Calculated properties

- La2Pd2In [P4/mbm, no. 127]: DFT (r2SCAN) real part of the dielectric function at 633 nm -2.0, imaginary part of the dielectric function at 633 nm 14
- Hf2AuZn6 [P-3m1, no. 164]: DFT (r2SCAN) real part of the dielectric function at 633 nm -3.5, imaginary part of the dielectric function at 633 nm 17
- Mg8Pt2Si [Immm, no. 71]: DFT (r2SCAN) real part of the dielectric function at 633 nm -4.6, imaginary part of the dielectric function at 633 nm 17
- Ca5Au2Sn [I4/mcm]: DFT (r2SCAN) real part of the dielectric function at 633 nm -3.7, imaginary part of the dielectric function at 633 nm 16
- ScCu2Au [I4/mmm, no. 139]: DFT (r2SCAN) real part of the dielectric function at 633 nm -0.84, imaginary part of the dielectric function at 633 nm 12
- NbPd6Bi [P4/mmm, no. 123]: DFT (r2SCAN) real part of the dielectric function at 633 nm 3.0, imaginary part of the dielectric function at 633 nm 32
- HfTiFeCo [F-43m, no. 216]: DFT (r2SCAN) real part of the dielectric function at 633 nm 8.2, imaginary part of the dielectric function at 633 nm 24
- Pd6GeSb [P4/mmm, no. 123]: DFT (r2SCAN) real part of the dielectric function at 633 nm -5.7, imaginary part of the dielectric function at 633 nm 42
- ScRhPt6 [P4/mmm]: DFT (r2SCAN) real part of the dielectric function at 633 nm -0.91, imaginary part of the dielectric function at 633 nm 29
- MnCuAuGa [F-43m, no. 216]: DFT (r2SCAN) real part of the dielectric function at 633 nm -6.2, imaginary part of the dielectric function at 633 nm 10
- Ag3In2Sn [Cmcm, no. 63]: DFT (r2SCAN) real part of the dielectric function at 633 nm -22, imaginary part of the dielectric function at 633 nm 20
- BaCa5Au6 [P2/m, no. 10]: DFT (r2SCAN) real part of the dielectric function at 633 nm -4.2, imaginary part of the dielectric function at 633 nm 4.5
- Y6PtAg5 [Cmmm, no. 65]: DFT (r2SCAN) real part of the dielectric function at 633 nm -3.8, imaginary part of the dielectric function at 633 nm 6.0
- PdPt2Bi [Imma, no. 74]: DFT (r2SCAN) real part of the dielectric function at 633 nm -0.78, imaginary part of the dielectric function at 633 nm 32
- AgTaS2 [P63/mmc, no. 194]: DFT (r2SCAN) real part of the dielectric function at 633 nm 9.9, imaginary part of the dielectric function at 633 nm 12
- Ba3Pt2Bi3 [Cmcm]: r2SCAN+rVV10 real part of the dielectric function at 633 nm 8.4, imaginary part of the dielectric function at 633 nm 9.4
- Sc2MgAu4Sn [R-3m, no. 166]: DFT (r2SCAN) real part of the dielectric function at 633 nm -7.9, imaginary part of the dielectric function at 633 nm 18
- ordered SrNi2Sn1.5Ge0.5 [P-4m2, no. 115]: DFT (r2SCAN) real part of the dielectric function at 633 nm -6.3, imaginary part of the dielectric function at 633 nm 9.5
- Ge5Se6 [C2/m, no. 12]: DFT (r2SCAN) real part of the dielectric function at 633 nm 17, imaginary part of the dielectric function at 633 nm 30
- ordered Zr2.5Ti0.5In2 [P4/mmm, no. 123]: DFT (r2SCAN) real part of the dielectric function at 633 nm 3.7, imaginary part of the dielectric function at 633 nm 18
- SrCu6P2 [P4/mmm, no. 123]: DFT (r2SCAN) real part of the dielectric function at 633 nm -2.8, imaginary part of the dielectric function at 633 nm 13
- ScNiCuGa [F-43m]: DFT (r2SCAN) real part of the dielectric function at 633 nm -4.1, imaginary part of the dielectric function at 633 nm 16
- Y2In3Sn3 [Pmmm, no. 47]: DFT (r2SCAN) real part of the dielectric function at 633 nm -17, imaginary part of the dielectric function at 633 nm 24
- La2Ru2In3 [P-1]: DFT (r2SCAN) real part of the dielectric function at 633 nm 6.8, imaginary part of the dielectric function at 633 nm 24
- Ti3TlC [Pm-3m, no. 221]: DFT (r2SCAN) real part of the dielectric function at 633 nm 16, imaginary part of the dielectric function at 633 nm 18
- TiPd14Ag [P4/mmm]: DFT (r2SCAN) real part of the dielectric function at 633 nm -15, imaginary part of the dielectric function at 633 nm 24
- Sc3RhPtGa3Ge [P-6, no. 174]: DFT (r2SCAN) real part of the dielectric function at 633 nm 4.4, imaginary part of the dielectric function at 633 nm 22
- BaMg2Sn2 [P4/nmm, no. 129]: DFT (r2SCAN) real part of the dielectric function at 633 nm 12, imaginary part of the dielectric function at 633 nm 15
- Ag3Te2Cl2 [C2/m, no. 12]: r2SCAN+rVV10 real part of the dielectric function at 633 nm 5.1, imaginary part of the dielectric function at 633 nm 2.8
- Ca2Au3Al4Sn [P-4m2, no. 115]: DFT (r2SCAN) real part of the dielectric function at 633 nm -2.4, imaginary part of the dielectric function at 633 nm 19
- BaPdGa3 [I4mm, no. 107]: DFT (r2SCAN) real part of the dielectric function at 633 nm -13, imaginary part of the dielectric function at 633 nm 14
- ScCuAu [I4mm, no. 107]: DFT (r2SCAN) real part of the dielectric function at 633 nm 8.6, imaginary part of the dielectric function at 633 nm 14